r2SCAN+U+rVV10 predicts that CuFe(CO3)2 (space group C2) has a calculated band gap of 0.47 eV.
r²SCAN gives Pa2CrSi2 (space group Amm2) a density of 9.74 g/cm³, an energy above competing phases of -23 meV/atom, a cohesive energy of 5.55 eV/atom and a states at Fermi level of 0.98 per eV per atom.
r²SCAN gives iron digermanide (space group Pmmm) a formation energy of 0.14 eV/atom.
G0W0@r2SCAN, with r2SCAN's spin-orbit correction predicts that Ba4Sb2Te (space group I-42d) (light: 638, lifetime: 1, gap: G0W0, bands: semilocal) has a calculated band gap in the cell of 1.74 eV.